Q: What does r2SCAN+rVV10 shifted to the HSE06 gap give for KLaTe4 in P4/nbm?
A: The refractive index at long wavelengths is 2.93, the electronic permittivity is 8.56, the refractive index at 589 nm is 4.07, the birefringence at long wavelengths is 0.787, the birefringence at 589 nm is 1.790 and the onset of direct absorption at 1 per μm is 1.93 eV.

Task: estimate the r2SCAN+rVV10 shifted to the HSE06 gap result for CsRbVS3 in C2/m.
Answer: refractive index at long wavelengths 2.09, electronic permittivity 4.37, refractive index at 589 nm 2.27, birefringence at long wavelengths 0.295, birefringence at 589 nm 0.482 and onset of direct absorption at 1 per μm 2.16 eV

Q: What does r2SCAN+rVV10 shifted to the HSE06 gap give for monoclinic Ac2Cs2PaS6 in C2/m?
A: The refractive index at long wavelengths is 2.02, the electronic permittivity is 4.08, the refractive index at 589 nm is 2.15, the birefringence at long wavelengths is 0.123, the birefringence at 589 nm is 0.228 and the onset of direct absorption at 1 per μm is 2.22 eV.

Q: What does r2SCAN+rVV10 shifted to the HSE06 gap give for orthorhombic Cl3HK4 in Cmmm?
A: The refractive index at long wavelengths is 1.55, the electronic permittivity is 2.41, the refractive index at 589 nm is 1.57, the birefringence at long wavelengths is 0.001, the birefringence at 589 nm is 0.002 and the Abbe number is 36.

Task: estimate the r2SCAN+rVV10 shifted to the HSE06 gap result for monoclinic C7H8S in P21/c.
Answer: refractive index at long wavelengths 1.81, electronic permittivity 3.26, refractive index at 589 nm 1.85, birefringence at long wavelengths 0.205, birefringence at 589 nm 0.235 and Abbe number 26

Task: estimate the r2SCAN+U shifted to the HSE06 gap result for monoclinic At2MnO6 in P21.
Answer: refractive index at long wavelengths 2.34, electronic permittivity 5.49, refractive index at 589 nm 2.51, birefringence at long wavelengths 0.218, birefringence at 589 nm 0.284 and onset of direct absorption at 1 per μm 2.73 eV

Q: What does r2SCAN+rVV10 shifted to the HSE06 gap give for monoclinic C14H11NO3 in P21?
A: The refractive index at long wavelengths is 1.76, the electronic permittivity is 3.09, the refractive index at 589 nm is 1.81, the birefringence at long wavelengths is 0.116, the birefringence at 589 nm is 0.121 and the Abbe number is 20.

Task: estimate the r2SCAN shifted to the HSE06 gap result for orthorhombic IrK2O2Rb in Pnnm.
Answer: refractive index at long wavelengths 1.95, electronic permittivity 3.79, refractive index at 589 nm 2.05, birefringence at long wavelengths 0.032, birefringence at 589 nm 0.071 and Abbe number 10

Q: What does r2SCAN+rVV10 shifted to the HSE06 gap give for tetragonal Br4Cl2NbRb2 in I4/mmm?
A: The refractive index at long wavelengths is 1.91, the electronic permittivity is 3.66, the refractive index at 589 nm is 1.98, the birefringence at long wavelengths is 0.018, the birefringence at 589 nm is 0.026 and the onset of direct absorption at 1 per μm is 1.88 eV.

Task: estimate the r2SCAN+U shifted to the HSE06 gap result for K3V2Br2F5 in I4/mmm.
Answer: refractive index at long wavelengths 1.62, electronic permittivity 2.63, refractive index at 589 nm 1.64, birefringence at long wavelengths 0.053, birefringence at 589 nm 0.059 and Abbe number 50

Q: What does r2SCAN+rVV10 shifted to the HSE06 gap give for monoclinic LaNa3Se6Sm2 in C2/m?
A: The refractive index at long wavelengths is 2.38, the electronic permittivity is 5.64, the refractive index at 589 nm is 2.54, the birefringence at long wavelengths is 0.132, the birefringence at 589 nm is 0.175 and the Abbe number is 10.

Q: What does r2SCAN+rVV10 shifted to the HSE06 gap give for triclinic Br2Zr in P-1?
A: The refractive index at long wavelengths is 2.81, the electronic permittivity is 7.88, the refractive index at 589 nm is 3.03, the birefringence at long wavelengths is 0.372, the birefringence at 589 nm is 1.002 and the onset of direct absorption at 1 per μm is 1.11 eV.

Task: estimate the r2SCAN shifted to the HSE06 gap result for MgOs2O6 in P42/mnm.
Answer: refractive index at long wavelengths 3.19, electronic permittivity 10.2, refractive index at 589 nm 3.93, birefringence at long wavelengths 0.203, birefringence at 589 nm 1.111 and onset of direct absorption at 1 per μm 1.62 eV

Q: What does r2SCAN+rVV10 shifted to the HSE06 gap give for monoclinic Cl2H2I2U in C2/m?
A: The refractive index at long wavelengths is 1.87, the electronic permittivity is 3.49, the refractive index at 589 nm is 1.92, the birefringence at long wavelengths is 0.109, the birefringence at 589 nm is 0.142 and the Abbe number is 19.

Task: estimate the r2SCAN shifted to the HSE06 gap result for orthorhombic F5GaSi in Immm.
Answer: refractive index at long wavelengths 1.53, electronic permittivity 2.33, refractive index at 589 nm 1.55, birefringence at long wavelengths 0.091, birefringence at 589 nm 0.117 and Abbe number 26

Q: What does r2SCAN shifted to the HSE06 gap give for rhombohedral In3Na3O8Rh in R-3m?
A: The refractive index at long wavelengths is 2.02, the electronic permittivity is 4.09, the refractive index at 589 nm is 2.15, the birefringence at long wavelengths is 0.195, the birefringence at 589 nm is 0.035 and the onset of direct absorption at 1 per μm is 1.74 eV.